DFT results

Ir2AuSi2 (space group I4/mmm), (101)-oriented surface, t_film = 3.5 Å by PBEsol (remark: doubtful) -> work function 4.6 eV
Sr5AgZn4 (space group P4/mmm), (110) surface, 5.4 Å film by r2SCAN -> work function 2.5 eV
LaYInGa (space group P4mm), (110)-oriented surface, t_film = 13.0 Å by PBEsol -> work function 3.4 eV
Hf2WSi2 (space group P4/mbm), (101)-oriented surface, t_film = 13.0 Å by HSE06 -> work function 3.8 eV
Ti3Te2 (space group I4/mmm), sheet, layer count 1 by mBEEF -> work function 4.3 eV
Ti2TaAl3 (space group Cmmm), (010)-oriented surface, t_film = 17.8 Å by HISS -> work function 4.1 eV
Fe2C (diiron carbide) (space group Pbcm), (010)-oriented surface, t_film = 9.7 Å by HSE06 -> work function 4.6 eV
PtAu4Ag4 (space group I4/mmm), (100)-oriented surface, t_film = 8.5 Å by PBEsol -> work function 4.5 eV